We ran ωB97X-D3(BJ) on the gas-phase reaction VOCl₃ + N₂H₄ → VO(NH₂NH)Cl₂ + HCl and found that its V-N distance (new bond in the first product) is 1.90 Å, its V-N Mayer bond order (new bond in the first product) is 1.55, its Hirshfeld charge on the V in the first product is 0.43 e, its H-Cl distance (new bond in the second product) is 1.28 Å and its H-Cl Mayer bond order (new bond in the second product) is 0.99.
We ran ωB97X-D3(BJ) on the gas-phase silylation V(N(CH3)2)4 + SiH4 → V(N(CH3)2)3(SiH3) + HN(CH3)2 and found that its V-N distance (reacting bond in the first reactant) is 1.85 Å, its V-N Mayer bond order (reacting bond in the first reactant) is 0.95, its Hirshfeld charge on the V in the first reactant is 0.43 e, its H-Si distance (reacting bond in the second reactant) is 1.48 Å and its H-Si Mayer bond order (reacting bond in the second reactant) is 0.96.